orthorhombic ordered Mg$_{0.5}$Zn$_{0.5}$Te [Pmn2$_{1}$, no. 31] | DFT-r2SCAN | refractive index for light polarized along the a axis 2.515 | refractive index for light polarized along the b axis 2.481 | n$_{c}$ 2.492
orthorhombic Bi$_{2}$OSF$_{2}$ [Pmc2$_{1}$, no. 26] | DFT-r2SCAN | refractive index for light polarized along the a axis 2.589 | refractive index for light polarized along the b axis 2.227 | n$_{c}$ 2.449
monoclinic In$_{2}$Te$_{3}$ [Cc, no. 9] | DFT-r2SCAN | n for E ∥ (θ = 86° from z, φ = 180° from x) 2.936 | refractive index for light polarized along the b axis 2.961 | n for E ∥ (θ = 4° from z, φ = 0° from x) 3.032
orthorhombic AgAlTeSe [I2$_{1}$2$_{1}$2$_{1}$, no. 24] | r²SCAN and r²SCAN+rVV10 | refractive index for light polarized along the a axis 2.628 | refractive index for light polarized along the b axis 2.652 | n$_{c}$ 2.593
orthorhombic ordered Mg$_{0.5}$Zn$_{0.5}$Se [Pmn2$_{1}$, no. 31] | DFT-r2SCAN | refractive index for light polarized along the a axis 2.280 | refractive index for light polarized along the b axis 2.254 | n$_{c}$ 2.296
rhombohedral TiP$_{2}$S$_{6}$ [R3, no. 146] | r²SCAN and r²SCAN+rVV10 | ordinary refractive index 2.932 | n$_{c}$ 2.290
rhombohedral MgSe [R3m, no. 160] | DFT-r2SCAN | ordinary refractive index 2.054 | n$_{c}$ 2.070; vs experiment: MgSe (phase not stated): refractive index 2.42 (at 589 nm); MgSe (rock salt, Fm-3m): refractive index 2.44 (at 589 nm)
defect chalcopyrite CdIn2Te4 [I-4] | DFT-r2SCAN | ordinary refractive index 2.906 | n$_{c}$ 2.910
MgCaBaSb₂ [Cmc2₁, No. 36] | DFT-r2SCAN | refractive index for light polarized along the a axis 3.040 | refractive index for light polarized along the b axis 3.032 | n$_{c}$ 2.995
tetragonal Ag$_{2}$BeSnS$_{4}$ [I$\bar{4}$2m, no. 121] | DFT-r2SCAN | ordinary refractive index 2.562 | n$_{c}$ 2.617
rhombohedral HgIn$_{4}$P$_{4}$S [R3m, no. 160] | r²SCAN and r²SCAN+rVV10 | ordinary refractive index 3.065 | n$_{c}$ 3.108
orthorhombic Sr$_{2}$CaP$_{2}$ [Cmc2$_{1}$, no. 36] | r²SCAN and r²SCAN+rVV10 | refractive index for light polarized along the a axis 2.522 | refractive index for light polarized along the b axis 2.511 | n$_{c}$ 2.541